{"compound": "CuAu-ordered GaAlN2", "space_group": "P-4m2", "system": "at 8 GPa", "method": "DFT (LDA)", "atomic volume [Å3/atom]": 10.3}
{"compound": "trigonal SbSeCl", "space_group": "P3m1", "method": "rev-vdW-DF2", "atomic volume [Å3/atom]": 28.0}
{"compound": "NiCuTe", "space_group": "F-43m", "system": "at 5 GPa", "method": "DFT (LDA)", "atomic volume [Å3/atom]": 15.2}
{"compound": "orthorhombic Ge₅Si₂C", "space_group": "Cmm2", "system": "at 16 GPa", "method": "AM05", "atomic volume [Å3/atom]": 16.6}